Computed values

[HISS] CsAuF5 (space group C2/m) (remark: without LO-TO splitting): highest Γ-point phonon frequency = 635 cm^-1
[r2SCAN] HfV3P2 (space group I4mm, No. 107), -1.5% isotropic strain within the (110) plane (remark: without LO-TO splitting): highest Γ-point phonon frequency = 445 cm^-1
[PBEsol] titanium monosilicide (space group P4/mmm, No. 123), in the TiAl lattice (remark: without LO-TO splitting): highest Γ-point phonon frequency = 271 cm^-1
[PBEsol] Ga3AlNSb3 (space group Pmm2) (remark: without LO-TO splitting): highest Γ-point phonon frequency = 343 cm^-1
[MACE-MPA-0 (machine-learned potential)] PbGe8Si3 (space group P3m1, No. 156), +0.75% [1-100]/[11-20] shear strain (remark: without LO-TO splitting): highest Γ-point phonon frequency = 348 cm^-1
[HSE06] CdZn2Se3 (space group P3m1), at 1.5 GPa (remark: without LO-TO splitting): highest Γ-point phonon frequency = 234 cm^-1
[PBEsol] Ga4PAs2Sb (space group P-42m, No. 111) (remark: without LO-TO splitting): highest Γ-point phonon frequency = 325 cm^-1
[SevenNet-0 (machine-learned potential)] SrSnNb2O8 (space group C2/m, No. 12) (remark: without LO-TO splitting): highest Γ-point phonon frequency = 880 cm^-1